Calculated properties

PBEsol predicts that cubic Ba2 O6 Pb1 Zr1 (Fm3̄m) has a formation energy per atom of -2.6 eV atom⁻¹.
r2SCAN gives LiHg2TlS4 (I-42m) a formation energy per atom of -0.5 eV atom⁻¹.
HSE06 predicts that orthorhombic Ag1 Ba1 Sb1 Sn1 (Cmcm) has a formation energy per atom of -0.6 eV atom⁻¹.
r2SCAN predicts that Nb3N (P-6m2) has a formation energy per atom of -0.5 eV atom⁻¹.